* Mn2Rh4AlGe [P4/nmm, no. 129], transition: Curie: PBE force theorem, mean field MFA Curie temperature from force-theorem J_ij 611 K
* Ir2F9 [P1, no. 1]: DFT (r2SCAN) volumetric mass density 6.10 g/cm³, ΔE vs. competing phases 35 meV per atom, energy of cohesion 3.58 eV/atom, electronic DOS g(E_F) 0.26 per eV per atom
* Mg4CoO5 [I4/m, no. 87]: r²SCAN+U enthalpy of formation -2.69 eV/atom
* HfOSe [P4/nmm]: vdW-DF-cx theoretical band gap 0.82 eV
* TiCl3 [C2, no. 5]: r²SCAN+U+rVV10 volumetric mass density 2.75 g/cm³ [measured: TiCl3 (hexagonal): density 2.64 g/cm³ (298 K)]
* Ni3Al6Si [R-3m, no. 166]: DFT (r2SCAN) volumetric mass density 4.33 g/cm³, ΔE vs. competing phases 32 meV per atom, energy of cohesion 4.47 eV/atom, electronic DOS g(E_F) 0.21 per eV per atom
* Ca3Y2Mn4O11 [P1, no. 1]: r²SCAN+U enthalpy of formation -2.80 eV/atom
* U2NiC3 [P4/nmm, no. 129]: DFT (r2SCAN) cell volume per atom 12.7 Å3/atom